DFT results

crystal, symmetry, case, functional, result
FeCoIr2Be2Si2, "P-4m2, no. 115", Mössbauer hyperfine parameters of 57Fe, r2SCAN, isomer shift against α-iron (Fe) 0.40 mm/s; quadrupole splitting (Fe) -0.01 mm/s; field gradient Vzz (Fe) -0.074 ×10²¹ V/m²; field gradient's asymmetry (Fe) 0.00
RbK2ZnCl5, I4/mcm, -, r2SCAN+rVV10, "electrons per atom (filled shells, Rb 4p) 6.0; band centre from the valence band top (filled shells, Rb 4p) -8.81 eV; electrons per atom (filled shells, K 3p) 6.0; band centre from the valence band top (filled shells, K 3p) -11.61 eV; electrons per atom (filled shells, Zn 3d) 10; band centre from the valence band top (filled shells, Zn 3d) -5.39 eV"